Calculated properties

| formula | space group | system | method | remark | smallest-magnitude principal value of the ¹³C hyperfine tensor [MHz] | middle principal component of the carbon-13 HFC tensor (ordered by magnitude) [MHz] | ¹³C hyperfine tensor eigenvalue with the largest absolute value [MHz] | core-polarization correction to the ¹³C Fermi-contact hyperfine coupling [MHz] |
|---|---|---|---|---|---|---|---|---|
| 3C-SiC | - | Ir substituting for Si (Ir_Si), 3C polytype, charge 0, spin 1/2, about Cs symmetry, nucleus: C with 3 Si at 1.87 to 1.91 Å and 1 Ir at 1.99 Å, 1.99 Å from the atom with the most spin, mean of 2 alike | hybrid DFT (HSE06) | probably depends on the cell's size | -5.42 | -5.62 | 9.79 | -4.39 |
| C | Fd-3m | Li on C's site, charge +1, spin 1, about C3v symmetry, nucleus: C with 4 C at 1.54 to 1.57 Å, 4.45 Å from the atom with the most spin, mean of 3 alike | hybrid DFT (HSE06) | may be spin-contaminated | -6.18 | -6.25 | -11.3 | 1.80 |